Calculated properties

1. Cl<sub>2</sub>HfI<sub>4</sub>Rb<sub>2</sub> (C2/m, #12), -0.5% strain applied along the [100] axis: HSEsol calculated band gap 3.26 eV
2. ordered Sc<sub>0.5</sub>Al<sub>0.5</sub>N (Pmc2<sub>1</sub>, #26), -0.75% strain applied along the [010] axis: PBEsol calculated band gap 1.78 eV
3. C<sub>4</sub>GeMoW<sub>2</sub> (P3m1, #156), -1% (11-20) biaxial strain: r2SCAN calculated band gap 0.00 eV
4. Mo<sub>4</sub>TaW<sub>3</sub> (Pmmm, #47): HSE12s calculated band gap 0.00 eV
5. BaGaSn<sub>2</sub>Zn (I-4m2, #119): HSE06 calculated band gap 0.00 eV
6. BiBr<sub>6</sub>Na<sub>2</sub>Rb (R3, #146): DD-PBE0 calculated band gap 5.56 eV
7. InLaS<sub>2</sub> (Amm2, #38): PBEsol calculated band gap 0.00 eV
8. FeRu<sub>2</sub>V<sub>5</sub> (Cmmm, #65): HSE06 calculated band gap 0.00 eV